Computed values

Within binary-encounter-Bethe (BEB) theory on Hartree-Fock orbitals with an ωB97M-V threshold, gaseous MoCp(NH2) (name: amido(cyclopentadienyl)molybdenum) (remark: not checked against measurements; Hartree-Fock's electronic state may differ from DFT's) is found to have a 8 eV total electron ionisation (EI) cross-section of 0.296 Å², a 10 eV total electron ionisation (EI) cross-section of 1.09 Å², a 12 eV total electron ionisation (EI) cross-section of 2.53 Å², a 15 eV total electron ionisation (EI) cross-section of 4.65 Å², a 20 eV total electron ionisation (EI) cross-section of 8.58 Å² and a 30 eV total electron ionisation (EI) cross-section of 14.1 Å². The reaction Cl* + BuSH → SBu* + HCl (BuSH = butanethiol) on chlorinated monoclinic HfO2(-111), with 2.3 terminal Cl and 6.9 bridging Cl per nm² (1.31 nm² cell) was studied in HSE06-D3(BJ)//r²SCAN+rVV10 (remark: not checked against measurements; includes the strain of a crowded layer), where its reaction energy to the adsorbed products, relative to the separated reactants equals -0.03 eV, its ΔE$_{rxn}$ (separated reactants → separated products) equals 0.36 eV and its by-product desorption energy equals 0.39 eV. gadolinium–scandium co-doped tetragonal HfO$_{2}$ (P42/nmc), on 6.25% and 6.25% of cation sites respectively, with 3.12% of O sites vacant as compensation (zero external stress, random alloy modelled by one Hf$_{28}$Gd$_{2}$Sc$_{2}$O$_{62}$ SQS) was studied in r²SCAN+rVV10 (remark: the tetragonal cell is distorted, and is tetragonal only on average), where its CN_eff(Gd) equals 7.3, its average bond length l$_{av}$ of Gd equals 2.337 Å, its CN_eff(Hf) equals 6.7, its average bond length l$_{av}$ of Hf equals 2.133 Å, its CN_eff(Sc) equals 6.4 and its average bond length l$_{av}$ of Sc equals 2.153 Å. gaseous CoOBr (name: bromooxocobalt) was studied in ωB97X-D3(BJ), where its harmonic frequency 1 of 4 (lowest to highest) equals 88 1/cm, its harmonic frequency 2 of 4 (lowest to highest) equals 91 1/cm, its harmonic frequency 3 of 4 (lowest to highest) equals 308 1/cm and its harmonic frequency 4 of 4 (lowest to highest) equals 885 1/cm. Within LAK with a full core hole on r²SCAN geometries, an O atom (neighbours Zn at 2.00 Å (which has 4 O), In at 2.03 Å (6 O), In at 2.09 Å (5 O); 3.78 Å from the defect) at an O vacancy (charge 0; the missing O was bonded to 3 In; nearest metals In at 1.9 Å, In at 2.1 Å, In at 2.4 Å, Ga at 3.3 Å and Ga at 3.6 Å) in low-density amorphous InGaZnO$_{4}$ (4.75 g/cm³) (broadening width 1 eV, energies corrected to reproduce the experimental peak in ZnO) (remark: not checked against measurements; a learned potential made the glass) is found to have an O K-edge XANES peak height (absolute cross section, peak 1 of 3) of 0.77 Mb, an O K-edge XAS intensity at the top of peak 2 of 3 (as a cross section) of 0.84 Mb and an O K-edge NEXAFS cross section at the 3rd of 3 maxima of 0.36 Mb. Within transition-state theory on r²SCAN+rVV10, the reaction Si-O + H2O → Si-OH + H-O of one molecule with one Si-O bond in amorphous Na2Si2O5 (at one 1.67 Å bond picked for a low product, with the attacked Si bonded to 4 O, and the leaving O to 2 Si and 1 Na at angles of 92° and 150° to the bond) (remark: not checked against measurements; a learned potential made the glass; other bonds change too; includes the molecule's move from another atom, where it may react more easily; rough, as the saddle's unstable mode wasn't resolved; no tunnelling or back reaction) is found to have a common logarithm of the preexponential factor A in s⁻¹ (T = 25 °C, zero-point contribution included) of 14.2, a common logarithm of the preexponential factor A in s⁻¹ (T = 400 °C, zero-point contribution included) of 13.2 and a common logarithm of the preexponential factor A in s⁻¹ (T = 900 °C, zero-point contribution included) of 12.9. Within HSE06, wurtzite Ga$_{0.75}$Sc$_{0.25}$N containing 25 at.% aluminum relative to total cations (single-domain, fully relaxed Ga$_{24}$Sc$_{12}$Al$_{12}$N$_{48}$ supercell, one special quasi-random structure) (remark: the same calculation in r2SCAN+rVV10 missed its lab check) is found to have a d$_{33}$ of 10.0 pm/V, a d$_{31}$ of -3.8 pm/V, a d$_{15}$ of -2.9 pm/V and an effective thin-film piezoelectric constant d33,f, clamped in plane, along c of 6.46 pm/V. Within HSE06 on r²SCAN+rVV10 geometries, zinc-blende-type GaN alloyed with Ca and Zr at cation fractions of 12.5% and 12.5%, respectively (zero external stress, random alloy modelled by one Ga$_{36}$Ca$_{6}$Zr$_{6}$N$_{48}$ SQS) (remark: not checked against measurements) is found to have a valence band offset relative to the wurtzite phase (anion-aligned) of -0.24 eV and a CBM relative to wurtzite CBM (aligned at the anions) of -0.10 eV. AlH$_{3}$(N(CH$_{3}$)$_{3}$) on Cu(111) was studied in rev-vdW-DF2, where its nearest surface Cu distance from adsorbate Al equals 2.51 Å, its nearest surface Cu distance from adsorbate H equals 1.62 Å, its length of the Al–N bond in the adsorbed state equals 2.10 Å, its length of the C–N bond in the adsorbed state equals 1.48 Å and its length of the longest Al-H bond within the adsorbed species equals 1.76 Å. The etch step (*Ge)2SiCl2 + Cl(g) → (*Ge)SiCl3 + *Ge• (Cl• breaking the Si-Ge back bond, from the Si side; once the site has reacted with 1 Cl2; Ge in place of two of the site's Si neighbours) on Si(100)-(2×1), with one Cl on each dimer atom (1.18 nm² cell) was studied in r²SCAN+rVV10 (remark: includes the strain of a crowded layer; the saddle may be that of another motion), where its Si-Cl separation at the saddle point (bond formed in the reaction) equals 3.87 Å, its silicon-germanium distance in the transition-state geometry, for the bond that breaks equals 2.46 Å and its lower bound on the imaginary frequency of the transition state equals 16 1/cm. Within HSE06 (partly with r²SCAN force constants) + T-matrix and Boltzmann transport, As at an interstitial site in cubic BN (F$\bar{4}$3m) (+3 charge state, excluding phonon scattering by free carriers) (remark: the same calculation in r2SCAN missed its lab check on dopants that give free carriers; the defect's scattering is probably a little low; rough, as it's largely extrapolated to long waves) is found to have a phonon thermal conductivity at 300 K and a defect density of 1 × 10²¹ cm⁻³ of 71.7 W m-1 K-1. Within r²SCAN+rVV10 on rescaled rev-vdW-DF2 geometries, stepped Ru(10$\bar{1}$5) with one Ru atom at a depth of 2.3 Å replaced by Cu (remark: the same calculation in rev-vdW-DF2 missed its lab check on pure metals) is found to have a substitution energy of Cu for Ru relative to bulk Cu and bulk Ru of 0.71 eV and a solute segregation energy (zero at the corresponding site 3.9 Å deep, negative where this site is more stable) of -0.12 eV.